We ran DFT (PBEsol) on diffusion of the Si vacancy along the coincidence interface of tetragonal WSi2(110) with N-terminated TiN(111) (matched at 4:9 surface cells, rotated by 0.2°, TiN strained by 1.2% and 0.4%) (remark: the same calculation in r2SCAN missed its lab check; an idealized interface) and found that its segregation energy of the defect from the WSi2 lattice interior (negative = trapped at the boundary) is -0.48 eV.
We ran DFT (r2SCAN) on diffusion of the interstitial F along the (114)[1-10] symmetric tilt grain boundary in C11b WSi2 (remark: not checked against measurements; some host atoms leave their sites in the lowest form) and found that its segregation energy of the defect from the WSi2 lattice interior (negative = trapped at the boundary) is -3.49 eV.